First-principles data

compound; space group; case; method; result
Mg2Sc6O; Fm-3m; -3% biaxial strain in the (110) plane; rev-vdW-DF2; density of states within about 0.2 eV of the Fermi level 1.072 states/eV per atom
purple plague (AuAl2); Fm-3m; -; r²SCAN+D3(BJ); "density of states within about 0.2 eV of the Fermi level 0.291 states/eV per atom; mean Fermi velocity 11.34 10⁵ m/s"